Computed values

A 2D slab of MnBi2Te4 [R-3m, rhombohedral] (2-layer-thick film) was studied in PBE+D3(BJ), where its mean nearest-neighbor separation equals 2.971 Å, its vertical height h between the lowest and highest atoms equals 24.31 Å and its average interlayer spacing equals 13.49 Å.

The (0001) surface of Fe4Co [R-3m] (4.1 Å film) was studied in GGA-PBE, where its mean nearest-neighbor separation equals 2.302 Å, its slab thickness between the outermost nuclei equals 3.084 Å and its minimum atomic pair distance r_min equals 2.269 Å.

Within GGA-PBEsol, the (101) facet of Ni2TlS2 [I4/mmm, tetragonal] (7.1 Å thin film) is found to have a mean nearest-neighbor separation of 2.297 Å, a slab thickness between the outermost nuclei of 6.256 Å and a minimum atomic pair distance r_min of 2.088 Å.

The (110) facet of TiPd2Zn [P4/mmm, tetragonal] (9.1 Å thin film) was studied in GGA-PBEsol, where its mean nearest-neighbor separation equals 2.599 Å, its slab thickness between the outermost nuclei equals 7.249 Å and its minimum atomic pair distance r_min equals 2.548 Å.

The (100) facet of PtNi6 [C2/m, monoclinic] (5.0 Å thin film) was studied in DFT-LDA, where its mean nearest-neighbor separation equals 2.377 Å, its slab thickness between the outermost nuclei equals 4.193 Å and its minimum atomic pair distance r_min equals 2.346 Å.

The (10-11) facet of beta-quartz-type BeF2 (13.3 Å thin film) was studied in r2SCAN meta-GGA, where its mean nearest-neighbor separation equals 1.513 Å, its slab thickness between the outermost nuclei equals 11.60 Å and its minimum atomic pair distance r_min equals 1.427 Å.

The (010) facet of ordered HfTa0.5Nb0.5C2 [C2/m, monoclinic] (4.8 Å thin film) was studied in GGA-PBE, where its mean nearest-neighbor separation equals 2.195 Å, its slab thickness between the outermost nuclei equals 3.230 Å and its minimum atomic pair distance r_min equals 2.150 Å.

The (010) facet of FeNiB [Ima2, orthorhombic] (10.0 Å thin film) was studied in GGA-PBEsol, where its mean nearest-neighbor separation equals 2.042 Å, its slab thickness between the outermost nuclei equals 9.020 Å and its minimum atomic pair distance r_min equals 1.914 Å.

Within GGA-PBEsol, the (100) facet of Zr2Ti2NbN5 [C2/m, monoclinic] (4.5 Å thin film) is found to have a mean nearest-neighbor separation of 2.010 Å, a slab thickness between the outermost nuclei of 3.253 Å and a minimum atomic pair distance r_min of 1.914 Å.

Within r2SCAN meta-GGA, the (11-20) facet of ThCd2 [P6/mmm, hexagonal] (12.6 Å thin film) is found to have a mean nearest-neighbor separation of 3.066 Å, a slab thickness between the outermost nuclei of 10.48 Å and a minimum atomic pair distance r_min of 2.845 Å.

The (001) facet of Ni3In2Bi2 [C2/m, monoclinic] (5.1 Å thin film) was studied in GGA-PBEsol, where its mean nearest-neighbor separation equals 2.599 Å, its slab thickness between the outermost nuclei equals 3.567 Å and its minimum atomic pair distance r_min equals 2.574 Å.

Within PBE+D3(BJ), a sheet of HfPt3Se8 [P2/m] (2 layers) is found to have a mean nearest-neighbor separation of 2.535 Å, a vertical height h between the lowest and highest atoms of 8.879 Å and an average interlayer spacing of 5.412 Å.

The (100) facet of TaAs [I41md, tetragonal] (5.1 Å thin film) was studied in DFT-LDA, where its mean nearest-neighbor separation equals 2.540 Å, its slab thickness between the outermost nuclei equals 3.736 Å and its minimum atomic pair distance r_min equals 2.428 Å.

Within GGA-PBEsol, the (100) facet of W2Ni [I4/mmm, tetragonal] (8.0 Å thin film) is found to have a mean nearest-neighbor separation of 2.555 Å, a slab thickness between the outermost nuclei of 6.073 Å and a minimum atomic pair distance r_min of 2.520 Å.

A 2D slab of MoSeTe [P63mc, hexagonal] (4-layer-thick film) was studied in rVV10, where its mean nearest-neighbor separation equals 2.642 Å, its vertical height h between the lowest and highest atoms equals 24.02 Å and its average interlayer spacing equals 6.834 Å.

Within GGA-PBEsol, the (100) surface of CoNiCu [C2/m] (12.2 Å film) is found to have a mean nearest-neighbor separation of 2.428 Å, a slab thickness between the outermost nuclei of 10.19 Å and a minimum atomic pair distance r_min of 2.350 Å.

The (11-20) facet of ordered Hf0.75Ti0.25C [R-3m, rhombohedral] (8.0 Å thin film) was studied in DFT-LDA, where its mean nearest-neighbor separation equals 2.165 Å, its slab thickness between the outermost nuclei equals 6.373 Å and its minimum atomic pair distance r_min equals 2.034 Å.

Within GGA-PBE, the (100) facet of ordered Mg0.5Zn0.5Te [Pmn21, orthorhombic] (4.5 Å thin film) is found to have a mean nearest-neighbor separation of 2.635 Å, a slab thickness between the outermost nuclei of 2.799 Å and a minimum atomic pair distance r_min of 2.592 Å.

Within GGA-PBEsol, the (11-20) facet of ZrNb3C2N2 [P3m1, trigonal] (6.1 Å thin film) is found to have a mean nearest-neighbor separation of 2.087 Å, a slab thickness between the outermost nuclei of 4.761 Å and a minimum atomic pair distance r_min of 2.009 Å.

The (100) facet of Hf2Si [I4/mcm, tetragonal] (9.7 Å thin film) was studied in DFT-LDA, where its mean nearest-neighbor separation equals 2.662 Å, its slab thickness between the outermost nuclei equals 8.146 Å and its minimum atomic pair distance r_min equals 2.555 Å.

A 2D slab of ZrMo3Se3Te5 [Pm, monoclinic] (2-layer-thick film) was studied in PBE+D3(BJ), where its mean nearest-neighbor separation equals 2.650 Å, its vertical height h between the lowest and highest atoms equals 23.91 Å and its average interlayer spacing equals 13.17 Å.

Within GGA-PBEsol, a (0001) film of SiO2 (about 7 Å thick, with Se for the outermost O) is found to have a mean nearest-neighbor separation of 1.696 Å, a vertical height h between the lowest and highest atoms of 8.250 Å and a dNN between a substituted site and the rest of the film of 2.075 Å.

The (11-20) facet of InGaNAs [P3m1, trigonal] (3.7 Å thin film) was studied in r2SCAN meta-GGA, where its mean nearest-neighbor separation equals 2.031 Å, its slab thickness between the outermost nuclei equals 2.937 Å and its minimum atomic pair distance r_min equals 1.833 Å.

Within GGA-PBEsol, the (100) surface of Ni2Cu3 [C2/m] (7.2 Å film) is found to have a mean nearest-neighbor separation of 2.421 Å, a slab thickness between the outermost nuclei of 6.270 Å and a minimum atomic pair distance r_min of 2.415 Å.